With r2SCAN, we obtain for SbSc2Te [R-3m] a resistivity times mean free path, ρλ (in the basal plane) of 16.19 10⁻¹⁶ Ω m² and a resistivity times mean free path, ρλ (along c) of 19.14 10⁻¹⁶ Ω m². With r2SCAN, we obtain for Ca2AuCu [P4/mmm] a resistivity times mean free path, ρλ (in the basal plane) of 9.186 10⁻¹⁶ Ω m² and a resistivity times mean free path, ρλ (along c) of 9.233 10⁻¹⁶ Ω m². Calculations on CaRuY2 [P4/mmm] with PBEsol yield a resistivity times mean free path, ρλ (in the basal plane) of 25.33 10⁻¹⁶ Ω m², a resistivity times mean free path, ρλ (along c) of 16.90 10⁻¹⁶ Ω m², a Poisson's ratio (Hill average) of 0.289, a longitudinal speed of sound in a polycrystal of 4.070 km/s, a transverse speed of sound in a polycrystal of 2.216 km/s and an elastic Debye temperature of 244.4 K. With r2SCAN, we obtain for AgCLa2 [R-3m] a resistivity times mean free path, ρλ (in the basal plane) of 14.65 10⁻¹⁶ Ω m² and a resistivity times mean free path, ρλ (along c) of 64.28 10⁻¹⁶ Ω m². Calculations on RuY [P6_3/mmc] with optPBE-vdW yield a resistivity times mean free path, ρλ (in the basal plane) of 41.43 10⁻¹⁶ Ω m² and a resistivity times mean free path, ρλ (along c) of 6.559 10⁻¹⁶ Ω m². Calculations on ScAu2Sb [I4/mmm] with r2SCAN yield a resistivity times mean free path, ρλ (in the basal plane) of 16.08 10⁻¹⁶ Ω m² and a resistivity times mean free path, ρλ (along c) of 9.018 10⁻¹⁶ Ω m². With PBEsol, we obtain for CuRu3Y2 [R-3m] a resistivity times mean free path, ρλ (in the basal plane) of 9.705 10⁻¹⁶ Ω m², a resistivity times mean free path, ρλ (along c) of 19.21 10⁻¹⁶ Ω m², a Poisson's ratio (Hill average) of 0.369, a longitudinal speed of sound in a polycrystal of 5.042 km/s, a transverse speed of sound in a polycrystal of 2.299 km/s and an elastic Debye temperature of 300.9 K. Calculations on Al2BaPt [R3m] with r2SCAN yield a resistivity times mean free path, ρλ (in the basal plane) of 19.58 10⁻¹⁶ Ω m² and a resistivity times mean free path, ρλ (along c) of 17.23 10⁻¹⁶ Ω m². Calculations on Ag4PdSr [P-6m2] with PBEsol yield a resistivity times mean free path, ρλ (in the basal plane) of 17.00 10⁻¹⁶ Ω m², a resistivity times mean free path, ρλ (along c) of 12.90 10⁻¹⁶ Ω m², a Poisson's ratio (Hill average) of 0.314, a longitudinal speed of sound in a polycrystal of 4.005 km/s, a transverse speed of sound in a polycrystal of 2.084 km/s and an elastic Debye temperature of 255.2 K. Calculations on TiZn [P4/mmm] with PBEsol yield a resistivity times mean free path, ρλ (in the basal plane) of 6.371 10⁻¹⁶ Ω m² and a resistivity times mean free path, ρλ (along c) of 14.27 10⁻¹⁶ Ω m². Calculations on LaS2Sc [R-3m] with r2SCAN yield a resistivity times mean free path, ρλ (in the basal plane) of 13.88 10⁻¹⁶ Ω m² and a resistivity times mean free path, ρλ (along c) of 11.72 10⁻¹⁶ Ω m². Calculations on Ga2Sr [P6/mmm] with PBEsol yield a resistivity times mean free path, ρλ (in the basal plane) of 16.19 10⁻¹⁶ Ω m² and a resistivity times mean free path, ρλ (along c) of 32.84 10⁻¹⁶ Ω m².